| crystal | symmetry | functional | remark | result |
|---|---|---|---|---|
| Pb2Zn2SSe3 | R3m | DFT (PBEsol) | - | hole mass (harmonic mean over directions) 0.527 m_e |
| Cd3 Hg1 Se8 Zn4 | #160 | HSE06 hybrid DFT | - | density 5.700 g/cm³; mean distance to the nearest neighbour 2.525 Å; lattice constant a 4.181 Å; lattice constant c 82.61 Å; mean distance from the Se site to its 4 nearest neighbours 2.570 Å |
| As1 Pd1 Sr1 | #187 | HSE06 hybrid DFT | - | mean Fermi velocity 7.884 10⁵ m/s |
| Pb2 S3 Se1 Sn2 | #139 | rSCAN | doubtful: it includes the strain energy of another functional's geometry | formation energy -0.54 eV per atom |